DFT results

rhombohedral SnLi3Sb3Te7 (R3, rhombohedral) / r2SCAN+rVV10 / CBM effective mass 0.19 m₀
orthorhombic GaBaSbO (Pmn2_1, orthorhombic) / r2SCAN meta-GGA / CBM effective mass 0.17 m₀
rhombohedral InTe (R3m, rhombohedral) / r2SCAN meta-GGA / CBM effective mass 0.14 m₀; vs measured: InTe (tetragonal, I4/mcm): electron mass = 0.09 m_e
tetragonal BaHI (P4/nmm, tetragonal) / r2SCAN+rVV10 / CBM effective mass 0.48 m₀
LiCaSb (P-62m), carriers: both / HSE06 with spin-orbit coupling where it matters / CBM effective mass 0.31 m₀
tetragonal Bi2CaO4 (I4/mmm, tetragonal) / r2SCAN meta-GGA / CBM effective mass 0.30 m₀
triclinic FeGeO3 (P-1, triclinic) / r2SCAN meta-GGA / CBM effective mass 6.50 m₀
tetragonal CdCs2O2 (I4/mmm, tetragonal) / r2SCAN+rVV10 / CBM effective mass 0.76 m₀
hexagonal Ga2SrO4 (P6_322, hexagonal) / r2SCAN meta-GGA / CBM effective mass 0.39 m₀
cubic SnS (P2_13, cubic) / r2SCAN meta-GGA / CBM effective mass 0.59 m₀; vs measured: SnS (Pnma): electron mass = 0.45 m_e (density-of-states, approximate)
SnI2 (P-3m1) / r2SCAN+rVV10 / CBM effective mass 0.36 m₀
Sb3AsO2S4 (P1) / r2SCAN+D4 / CBM effective mass 0.47 m₀
tetragonal Au2Sr4BaO8 (I4/mmm, tetragonal) / r2SCAN meta-GGA / CBM effective mass 0.55 m₀
orthorhombic TaThN3 (Pnma, orthorhombic) / r2SCAN+rVV10 / CBM effective mass 0.38 m₀
hexagonal AcRbO2 (P6_3/mmc, hexagonal) / r2SCAN meta-GGA / CBM effective mass 0.42 m₀
Sr4Bi2O (I4mm) / r2SCAN+rVV10 / CBM effective mass 0.26 m₀